DFT results

| compound | space group | theory | result |
|---|---|---|---|
| ordered BaZnGe₀.₅Si₀.₅ | P4mm | DFT (r2SCAN) | Ge 4p electron count per atom (filled states) 4.2; occupied Ge 4p band center relative to the Fermi level -2.03 eV; Si 3p electron count per atom (filled states) 4.1; occupied Si 3p band center relative to the Fermi level -2.13 eV |
| C₁₂H₂₂CdCl₂N₄S₂ | P-1 | r2SCAN+rVV10 | N 2p electron count per atom (filled states) 3.7; centroid of the occupied N 2p PDOS (E_VBM = 0) -5.18 eV; H 1s electron count per atom (filled states) 0.7; centroid of the occupied H 1s PDOS (E_VBM = 0) -5.38 eV; Cd 4d electron count per atom (filled states) 10; centroid of the occupied Cd 4d PDOS (E_VBM = 0) -6.95 eV |
| LiCrGeO4 | Imma | r2SCAN+U | O 2p electron count per atom (filled states) 5.0; centroid of the occupied O 2p PDOS (E_VBM = 0) -3.45 eV |
| LaFe2SnO6 | P1 | r2SCAN+U | La 5d electron count per atom (filled states) 1.2; centroid of the occupied La 5d PDOS (E_VBM = 0) -4.27 eV; La 4f electron count per atom (filled states) 0.2; centroid of the occupied La 4f PDOS (E_VBM = 0) -3.16 eV; Fe 3d electron count per atom (filled states) 5.9; centroid of the occupied Fe 3d PDOS (E_VBM = 0) -4.91 eV |
| Pd₄PtAu₇ | P-3m1 | DFT (r2SCAN) | Pd 4d electron count per atom (filled states) 9.4; occupied Pd 4d band center relative to the Fermi level -2.09 eV; Pt 5d electron count per atom (filled states) 9.0; occupied Pt 5d band center relative to the Fermi level -2.66 eV; Au 5d electron count per atom (filled states) 9.7; occupied Au 5d band center relative to the Fermi level -4.12 eV |
| U3MnSb5 | P63/mcm | DFT (r2SCAN) | U 6d electron count per atom (filled states) 2.6; U 5f electron count per atom (filled states) 3.1; occupied U 5f band center relative to the Fermi level -0.73 eV; Mn 3d electron count per atom (filled states) 5.5; occupied Mn 3d band center relative to the Fermi level -3.54 eV; Sb 5s electron count per atom (filled states) 1.5 |
| C17H14ClN3O4 | C2/c | r2SCAN+rVV10 | C 2p electron count per atom (filled states) 2.8; centroid of the occupied C 2p PDOS (E_VBM = 0) -4.88 eV; H 1s electron count per atom (filled states) 0.7; centroid of the occupied H 1s PDOS (E_VBM = 0) -6.00 eV; O 2p electron count per atom (filled states) 4.7; centroid of the occupied O 2p PDOS (E_VBM = 0) -3.23 eV |
| Sc₄SbTeSe₂ | P2/m | DFT (r2SCAN) | Sc 3d electron count per atom (filled states) 1.9; occupied Sc 3d band center relative to the Fermi level -2.93 eV; Sb 5s electron count per atom (filled states) 1.6; occupied Sb 5s band center relative to the Fermi level -10.06 eV; Sb 5p electron count per atom (filled states) 4.0; occupied Sb 5p band center relative to the Fermi level -3.03 eV |